Formula, Theory, Remark, 0 K thermochemical threshold energy [eV]
the gas-phase dissociative ionization e⁻ + Y(SiH3)Cl2 → YCl2⁺ + SiH3 + 2 e⁻, B2GP-PLYP-D3(BJ)//ωB97X-D3(BJ), not checked against measurements, 9.01
electron-induced heterolytic cleavage OsOCl3 → OsOCl2⁺ + Cl⁻ in the gas phase, PBE0-D3(BJ)//ωB97X-D3(BJ), not checked against measurements, 8.23